* SrPd$_{3}$Zn$_{2}$ [P6/mmm, hexagonal], (20$\bar{2}$1) face: DFT-r2SCAN surface energy 1.19 J/m2
* PbLa$_{5}$Te$_{4}$ [I4/m, tetragonal], (110) face: r2SCAN+rVV10 surface energy 0.79 J/m2
* CaGaP [Pnma, orthorhombic], (210) face: r2SCAN+rVV10 surface energy 0.90 J/m2
* Ga$_{16}$Al$_{16}$As$_{31}$P [Fmm2, orthorhombic], (112) face: DFT-r2SCAN surface energy 0.80 J/m2
* VGa$_{15}$Bi$_{8}$P$_{8}$ [C2, monoclinic], (11$\bar{1}$) face: r2SCAN+rVV10 surface energy 0.83 J/m2
* Ca2InN [Cmcm], (150) surface: DFT-r2SCAN surface energy 0.65 J/m2
* ThCu2Ge2 [C2/m], (40-1) surface: DFT-r2SCAN surface energy 0.95 J/m2
* Na7Sr8Mn8CuH48 [Imm2], (11-1) surface: DFT-r2SCAN (remark: may be polar) surface energy 0.40 J/m2
* Pt$_{7}$SnSi$_{2}$ [I4/mmm, tetragonal], (001) face: DFT-r2SCAN surface energy 1.51 J/m2
* MgPdSn [F-43m], (111) surface: DFT-r2SCAN surface energy 0.93 J/m2
* L21 Pd$_{2}$ZrIn, (331) face: DFT-r2SCAN surface energy 1.54 J/m2
* Zr$_{5}$Sn$_{5}$O$_{14}$ [P1, triclinic], (111) face: r2SCAN+U+rVV10 surface energy 0.85 J/m2
* Sc3SnO [P4/mbm], (001) surface: DFT-r2SCAN surface energy 1.08 J/m2
* Sc$_{3}$In$_{5}$ [Cmmm, orthorhombic], (010) face: DFT-r2SCAN surface energy 1.00 J/m2
* Ag$_{2}$CuAsSe$_{4}$ [I$\bar{4}$, tetragonal], (114) face: DFT-r2SCAN surface energy 0.32 J/m2
* Ta$_{3}$Te$_{4}$ [P6$_{3}$/m, hexagonal], (21$\bar{3}$0) face: r2SCAN+rVV10 surface energy 0.77 J/m2
* Ca$_{3}$Ni$_{2}$Al$_{9}$ [Immm, orthorhombic], (001) face, without spin polarization: r2SCAN+rVV10 surface energy 1.16 J/m2
* Tm$_{3}$N$_{2}$ [P$\bar{3}$m1, trigonal], (10$\bar{1}$1) face: r2SCAN+D4 surface energy 1.54 J/m2
* breyite (CaSiO$_{3}$), (001) face: DFT-r2SCAN surface energy 0.50 J/m2
* CdIn16Ge7Te32 [I-4], (112) surface: DFT-r2SCAN (remark: may be polar) surface energy 0.26 J/m2
* LaCuSb$_{2}$ [P4/nmm, tetragonal], (111) face: DFT-r2SCAN surface energy 0.80 J/m2
* Zr$_{2}$Se [P6$_{3}$/mmc, hexagonal], (10$\bar{1}$0) face: DFT-r2SCAN surface energy 1.51 J/m2
* Fe$_{2}$HfAl [Fm$\bar{3}$m, cubic], (210) face: DFT-r2SCAN surface energy 2.06 J/m2
* HfMo$_{2}$ [P6$_{3}$/mmc, hexagonal], (10$\bar{1}$2) face: DFT-r2SCAN surface energy 2.97 J/m2
* SmTiO$_{3}$Cl [C2/m, monoclinic], (001) face: DFT-r2SCAN surface energy 0.35 J/m2
* In$_{2}$BiSe [P4/mmm, tetragonal], (210) face: r2SCAN+rVV10 surface energy 0.45 J/m2
* Cu2ZnSnTe2Se2 [C2], (110) surface: r2SCAN+rVV10 surface energy 0.50 J/m2
* Ti$_{4}$SiN$_{2}$ [P6$_{3}$/mmc, hexagonal], (20$\bar{2}$3) face: DFT-r2SCAN surface energy 2.13 J/m2
* Bi$_{2}$Ir$_{2}$O$_{7}$ [Fd$\bar{3}$m, cubic], (331) face: r2SCAN+rVV10 surface energy 1.42 J/m2
* double perovskite Ba$_{2}$CaTeO$_{6}$, (110) face: DFT-r2SCAN surface energy 1.24 J/m2
* Na$_{4}$BaGe$_{2}$Si$_{10}$B$_{2}$O$_{30}$ [P$\bar{1}$, triclinic], (110) face: DFT-r2SCAN (remark: may be polar) surface energy 1.35 J/m2
* ordered Ca$_{4}$Ta$_{5.5}$Nb$_{0.5}$O$_{19}$ [P2, monoclinic], (111) face: DFT-r2SCAN surface energy 1.08 J/m2